| Compound | Case | Functional | Remark | Defect segregation energy with respect to bulk WSi2 (negative = bound) [eV] |
|---|---|---|---|---|
| diffusion of the interstitial O along the coincidence interface of tetragonal WSi2(110) with N-terminated TiN(111) | near-coincidence 4:9 cell, rotated through 0.2°, TiN layer under 1.2% and 0.4% in-plane strain | DFT (r2SCAN) | this method missed its lab check; an idealized interface; some host atoms leave their sites in the lowest form | -4.19 |
| diffusion of the interstitial N along the coincidence interface of tetragonal WSi2(110) with Ta-terminated WC-type TaN(0001) | matched at 4:9 surface cells, rotated by 0.2°, TaN strained by 3.1% and 2.3% | RPBE | the same calculation in r2SCAN missed its lab check; an idealized interface | -3.96 |
| diffusion of the W vacancy along the (211) twin boundary in C11b WSi2 | - | DFT (r2SCAN) | not checked against measurements; may depend on the cell's width | -0.48 |